Calculated properties

| formula | space group | system | functional | remark | result |
|---|---|---|---|---|---|
| Co3 Ir1 Pt4 Si4 | I4̄2m, No. 121 | - | SevenNet-l3i5 (machine-learned potential) | - | K_0 219 GPa |
| Cu4 Zn1 Zr1 | F4̄3m, No. 216 | neutral Zr vacancy, cell size N_atoms = 24 | r2SCAN-L | - | mean density of states in a window of roughly ±0.4 eV centred on E_F 0.487 states/eV per atom |
| In3 Pt5 | Pbam, No. 55 | - | GAM | - | volume 17.6 Å^3/atom |
| Al1 F6 In2 | C2/m, No. 12 | (010) surface plane, film thickness 10.8 Å | DFT-LDA | doubtful: it includes the strain energy of another functional's geometry | specific surface energy 0.35 J m-2 |
| Sr2LaInTe4 | P2/m | neutral In vacancy, 32-atom cell, from the pure elements | WC | doubtful: it includes the strain energy of another functional's geometry | formation energy E_f 1.02 eV |
| delta-Sb₂Te | - | I substituting for Te (6-fold site), on 1 of 12 sublattice sites | HSE06+D3(BJ) | doubtful: it includes the strain energy of another functional's geometry | energy of substitution 0.20 eV |
| In1 Mg2 Y3 Zn3 | Amm2, No. 38 | - | OFR2 | doubtful: it includes the strain energy of another functional's geometry | ΔE_mix vs. P6̄2m MgYZn and P6̄2m InYZn -25.05 meV/atom |
| bowieite (rhodium sesquisulfide) | - | P substituting for S (site 1 of 2), on 1 of 24 sublattice sites | GGA-PBEsol | - | energy of substitution 0.43 eV |
| ordered Hf₁.₇₅Ti₁.₂₅N₄ | Pm, No. 6 | - | HISS+SOC | doubtful: it includes the strain energy of another functional's geometry | ΔE_mix vs. Pnma Hf₃N₄ and Pnma Ti₃N₄ 33.00 meV/atom |
| Ca6 Hf1 Se8 | Fm3̄m, No. 225 | - | PET-OMAD-S (machine-learned potential) | - | Voigt–Reuss–Hill shear modulus 26.06 GPa; Young's modulus (Voigt–Reuss–Hill average) 64.64 GPa; C11 92.12 GPa; C12 16.18 GPa; C44 20.17 GPa; max. Γ phonon freq. (computed cell) 256.4 1/cm |
| Ca1 Mg1 Y1 Zn1 | F4̄3m, No. 216 | (110) surface plane, film thickness 10.4 Å | r2SCAN meta-GGA | - | workfunction 3.48 eV |
| Ag1 Al5 Ni4 | P4/mmm, No. 123 | (110) surface plane, film thickness 4.1 Å | r2SCAN+rVV10 | - | workfunction 4.81 eV |
| Bi1 F6 In1 | R3̄, No. 148 | (112̄0) surface plane, film thickness 11.7 Å | DFT-LDA | - | CBM depth below vacuum 4.62 eV |
| Hf1 Pt1 S2 Se2 | P3̄m1, No. 164 | neutral Pt on the S site, cell size N_atoms = 24 | HSE06 hybrid DFT | - | theoretical largest E_g near the Fermi energy 1.544 eV; theoretical energy gap between occupied and unoccupied states 1.544 eV |
| Al1 Ni5 Pt6 | C2/m, No. 12 | - | r2SCAN meta-GGA | doubtful: it includes the strain energy of another functional's geometry | formation energy from the elements -0.32 eV per atom |
| TiTe (titanium monotelluride) | P4/nmm, No. 129 | neutral Ti on the Te site, cell size N_atoms = 32 | r2SCAN+D3(BJ) | - | mean density of states in a window of roughly ±0.4 eV centred on E_F 0.699 states/eV per atom |